With DFT-r2SCAN, we obtain for La$_{12}$MgFe$_6$ in Im$\bar{3}$ an average volume per atom of 29.1 Å³ per atom.
Calculations on GdDyS$_2$Br$_2$ in Pmm2 with r²SCAN+rVV10 yield an average volume per atom of 29.3 Å³ per atom.